First-principles data

Crystal & Functional & Remark & ΔE of reaction with adsorbates at infinite separation [eV] \\
\hline
the reaction BF3* → BF2* + F* on Ru(0001) & rev-vdW-DF2 & not checked against measurements & 0.52 \\